Simulation summary

Formula & Symmetry & System & Theory & Remark & Highest optical phonon frequency at Γ [1/cm] \\
\hline
RbClF₂ & C2/m, no. 12 & on the lattice of CsClF2 & DFT (r2SCAN) & without LO-TO splitting & 440 \\